Calculated properties

monoclinic calcium hafnium lead oxide (Ca2HfPbO6) (space group P21/c), (0 1 0) facet, 11.6 Å film by LDA (remark: doubtful: it includes the strain energy of another functional's geometry) → specific surface energy 1.47 J m⁻²
hexagonal La-Pt-Pd-In compound LaPtPdIn (11-20) (space group P-6m2), 6.9 Å film by optB88-vdW (remark: doubtful: it includes the strain energy of another functional's geometry) → specific surface energy 1.19 J m⁻²
tetragonal indium phosphide (InP) (space group P42/mnm), (1 0 0) facet, 17.9 Å film by LDA (remark: doubtful: it includes the strain energy of another functional's geometry) → specific surface energy 0.55 J m⁻²; vs experiment: InP (F-43m): surface energy 0.86 J/m² ((110) face, fracture surface energy)
tetragonal Sc4CSn2 (0 0 1) (space group I4/mmm), 14.8 Å film by PBEsol → specific surface energy 0.69 J m⁻²
trigonal aluminum carbide (Al2C) (space group P-3m1), (11-20) facet, 6.2 Å film by r2SCAN → specific surface energy 1.96 J m⁻²
La2RhSn4 (space group Amm2), (010) surface, 11.5 Å film by SevenNet-0 (machine-learned potential) → specific surface energy 0.79 J m⁻²
C49 TiSi2 (1 1 0) (space group Cmcm), 17.0 Å film by LDA (remark: doubtful: it includes the strain energy of another functional's geometry) → specific surface energy 2.28 J m⁻²
monoclinic Pd-Ni-Sn compound PdNiSn4 (0 1 0) (space group P21/c), 10.4 Å film by r2SCAN (remark: doubtful: the cells may differ in a second way, such as a distortion that only some of them made, so their differences needn't come from the stated change) → specific surface energy 0.70 J m⁻²
tetragonal Ru-Ir-Cu-Al compound RuIrCuAl (1 1 0) (space group P4mm), 6.1 Å film by HSE06 (remark: doubtful: it includes the strain energy of another functional's geometry) → specific surface energy 2.28 J m⁻²
rhombohedral NaAcPo2 (11-20) (space group R-3m), 4.8 Å film by HSE06 → specific surface energy 0.40 J m⁻²
monoclinic thallium mercury bromide (Tl2HgBr4) (space group C2/m), (0 0 1) facet, 22.2 Å film by BEEF-vdW (remark: doubtful: it includes the strain energy of another functional's geometry) → specific surface energy 0.09 J m⁻²
tetragonal Ir-Co compound IrCo (0 0 1) (space group I41/amd), 7.4 Å film by rVV10 (remark: doubtful: it includes the strain energy of another functional's geometry) → specific surface energy 3.08 J m⁻²
Sc2InN3 (space group P4/nmm), (100) surface, 9.6 Å film by WC (remark: doubtful: it includes the strain energy of another functional's geometry) → specific surface energy 2.34 J m⁻²
monoclinic Au-Ag-Zn compound AuAg6Zn2 (0 0 1) (space group C2/m), 9.5 Å film by HISS (remark: doubtful: it includes the strain energy of another functional's geometry) → specific surface energy 0.91 J m⁻²
tetragonal Ti-V compound TiV2 (1 1 0) (space group I4/mmm), 4.3 Å film by PBEsol → specific surface energy 2.34 J m⁻²
ScSe2 (space group C2/m), (001) surface, 15.7 Å film by LDA (remark: doubtful: it includes the strain energy of another functional's geometry) → specific surface energy 0.51 J m⁻²
tetragonal CaAg2GeSi (1 0 0) (space group I4mm), 4.3 Å film by HSE03 (remark: doubtful: it includes the strain energy of another functional's geometry) → specific surface energy 0.97 J m⁻²
tetragonal Hf-Ni-Sn compound Hf4NiSn (1 0 1) (space group P4/mcc), 8.4 Å film by PBEsol → specific surface energy 1.75 J m⁻²
tetragonal barium palladium tin antimonide (BaPd2SnSb) (space group P4/nmm), (1 0 0) facet, 9.3 Å film by PET-MAD-S 1.6 (machine-learned potential) → specific surface energy 0.77 J m⁻²
orthorhombic magnesium cadmium zinc selenide (MgCdZnSe3) (space group Imm2), (0 1 0) facet, 4.2 Å film by PBEsol+D3 (remark: doubtful: it includes the strain energy of another functional's geometry) → specific surface energy 0.55 J m⁻²
trigonal In2AlPAs2 (10-10) (space group P-3m1), 6.7 Å film by PET-OMat-S (machine-learned potential) → specific surface energy 0.24 J m⁻²
Ta5Mo4Ni (space group P4/mmm), (110) surface, 9.0 Å film by HSE06 (remark: doubtful: it includes the strain energy of another functional's geometry) → specific surface energy 2.81 J m⁻²
orthorhombic barium antimonide (Ba5Sb4) (space group Cmce), (0 0 1) facet, 18.0 Å film by r²SCAN+SOC (remark: doubtful: it includes the strain energy of another functional's geometry) → specific surface energy 0.42 J m⁻²
TaMo2C (space group P63/mmc), (11-20) surface, 7.5 Å film by PBEsol → specific surface energy 3.04 J m⁻²
Mg4Rh5Ge (space group P4/mmm), (110) surface, 4.3 Å film by HSE06 (remark: doubtful: it includes the strain energy of another functional's geometry) → specific surface energy 1.65 J m⁻²
rhombohedral rhodium nickel silicide (RhNiSi4) (space group R-3m), (11-20) facet, 7.8 Å film by r²SCAN+rVV10 → specific surface energy 1.59 J m⁻²
orthorhombic MgZn2Se2Te (1 0 0) (space group Imm2), 4.1 Å film by HISS (remark: doubtful: it includes the strain energy of another functional's geometry) → specific surface energy 0.28 J m⁻²
monoclinic Ni-Au-Sn compound NiAu2Sn4 (0 0 1) (space group C2/m), 11.5 Å film by PET-OMat-S (machine-learned potential) → specific surface energy 0.69 J m⁻²
NaCaP (space group F-43m), (110) surface, 14.2 Å film by optB88-vdW (remark: doubtful: it includes the strain energy of another functional's geometry) → specific surface energy 0.73 J m⁻²
trigonal InAl2NAs2 (11-20) (space group P3m1), 9.6 Å film by LDA (remark: doubtful: it includes the strain energy of another functional's geometry) → specific surface energy 0.76 J m⁻²
UCu2Ge2 (space group I4/mmm), (100) surface, 6.0 Å film by BEEF-vdW (remark: doubtful: it includes the strain energy of another functional's geometry) → specific surface energy 1.45 J m⁻²
tetragonal Ba-Au-Zn-Ga compound BaAuZnGa2 (1 0 0) (space group I-4m2), 9.2 Å film by N12 (remark: doubtful: it includes the strain energy of another functional's geometry) → specific surface energy 0.74 J m⁻²